According to MACE-MPA-0+D3(BJ) (machine-learned potential), monoclinic ordered Mg<sub>0.8</sub>Zn<sub>0.2</sub>O (C2/m, #12) has a lowest q = 0 optical phonon frequency ν<sub>opt</sub> (minus sign if imaginary) of 142.7 1/cm.